{"formula": "bare Mo(110)", "case": "surface Mo atom (bonded to 10 Mo, and to Cl and B of the adsorbate; 0.1 Å above the adsorbate-free surface's top heavy atom; one of 3 alike) beside intact adsorbed BCl3, coverage 0.89 per nm²", "xc": "PBEsol ΔSCF on r2SCAN+rVV10 geometries", "remark": "its lab check passed, but had no case like this; at best metastable, as a reacted form is lower", "Mo 3d5/2 core-level binding energy relative to EF (calibrated against one experimental peak) [eV]": 227.85, "Mo 3d5/2 CLS relative to the substrate component [eV]": -0.04}